Computed values

With CHGNet 0.3.0+D3(BJ) (machine-learned potential), we obtain for monoclinic In3AlP3As (space group Cm) (biaxially strained by +2.4% in the (010) plane) a volume of 24.6 Å³ per atom.
Calculations on monoclinic SnCd5S2Se4 (space group C2/m) (lattice parameters set to SnGe5S2Se4 values) with LDA yield a density of states within about 0.4 eV of the Fermi level of 0.098 states/eV per atom.
With HSE06, we obtain for orthorhombic Lu2Cu2SrPbSe6 (space group Amm2) a formation energy of -1.44 eV per atom.
With optB88-vdW, we obtain for tetragonal Ta3MnFe2 (space group P4/mmm) (remark: doubtful) a density of states within about 0.2 eV of the Fermi level of 0.635 states/eV per atom and a largest spin moment on one atom of 1.065 μB.
With PBEsol, we obtain for tetragonal SnSi4 (space group I4_1/amd) a volume of 22.6 Å³ per atom.
Calculations on IrO2 (space group Pa-3) with TM yield a density of states within about 0.4 eV of the Fermi level of 0.630 states/eV per atom.
Calculations on tetragonal MnPdNiGa (space group I-4m2) (biaxially strained by +1% in the (001) plane) with PBEsol+DMFT yield a largest lasting moment of a d shell in the paramagnet of 3.625 μB and a largest instantaneous moment of a d shell of 3.760 μB.
Calculations on tetragonal Ru4FeAl3 (space group P4/mmm) (-1.5% strain applied along the [001] axis) with PBEsol yield a density of states within about 0.4 eV of the Fermi level of 0.658 states/eV per atom, a largest spin moment on one atom of 2.440 μB, an energy relative to the unstrained cell of 2.516 meV/atom and a uniaxial stress, positive in tension of -3.934 GPa.
Calculations on monoclinic C6H3F3 (space group C2/c) (at a pressure of 2 GPa) with rVV10 yield an electron effective mass of 2.66 electron masses.
With r2SCAN, we obtain for monoclinic Hf3Ta2Co2 (space group C2/m) (at a pressure of 8 GPa) a lattice constant a of 10.68 Å, a lattice constant b of 3.037 Å, a lattice constant c of 7.913 Å, a density of 14.51 g/cm³, a mean distance to the nearest neighbour of 2.522 Å and a shortest distance from Hf to its first shell of neighbours of 2.500 Å.
Calculations on fluorite-type AmO2 (biaxially strained by +1.5% in the (001) plane) with HSE06 yield a largest spin moment on one atom of 4.749 μB, an energy relative to the unstrained cell of -79.60 meV/atom and a mean in-plane stress, positive in tension of 5.488 GPa.
Calculations on Ag3SbTe4 (space group C2/m) with r2SCAN yield a volume of 26.9 Å³ per atom.
With optB86b-vdW, we obtain for hexagonal HgTe (space group P6_3/mmc) (remark: doubtful) a mean Fermi velocity of 3.031 10⁵ m/s.
With PBEsol, we obtain for BaSrO2 (space group P-6m2) (-2% uniaxial strain along [11-20]) (remark: without LO-TO splitting) a highest zone-center phonon of 453 cm⁻¹.
Calculations on tetragonal Sc5P4S (space group I4/mmm) with EV93 yield a density of states within about 0.2 eV of the Fermi level of 0.200 states/eV per atom.
Calculations on orthorhombic TaNb2MoS8 (space group Pmm2) (at a pressure of 0.5 GPa) with rev-vdW-DF2 yield a density of states within about 0.4 eV of the Fermi level of 0.592 states/eV per atom.
Calculations on tetragonal CaNiO2 (space group P4/mmm) with r2SCAN yield a refractive index at 193 nm of 1.455 and an extinction coefficient at 193 nm of 0.772.
With HSE06, we obtain for orthorhombic WPtGe (space group Pnma) a volume of 15.1 Å³ per atom.
Calculations on triclinic MgBi4O8 (space group P-1) with MACE-MPA-0 (machine-learned potential) (remark: without LO-TO splitting) yield a highest zone-center phonon of 512 cm⁻¹.
With r2SCAN, we obtain for monoclinic MgTiP2O8 (space group C2/m) a formation energy of -2.84 eV per atom.
Calculations on tetragonal Ir4AuSn5 (space group P4/mmm) (lattice parameters set to Co4AuSn5 values) with PBEsol yield a mean distance to the nearest neighbour of 2.749 Å and a mean distance from the Ir site to its first shell of neighbours of 2.905 Å.
With r2SCAN, we obtain for monoclinic MgRh6Pd (space group C2/m) a density of states within about 0.2 eV of the Fermi level of 1.113 states/eV per atom.
Calculations on Si3As4 (space group P-43m) (-1.5% uniaxial strain along [111]) with PET-MAD-S 1.6 (machine-learned potential) yield a volume of 21.7 Å³ per atom.
With SevenNet-l3i5 (machine-learned potential), we obtain for tetragonal Ta2Ni3 (space group P4/nmm) (biaxially strained by +0.5% in the (001) plane) an energy relative to the unstrained cell of 0.399 meV/atom and a mean in-plane stress, positive in tension of 0.861 GPa.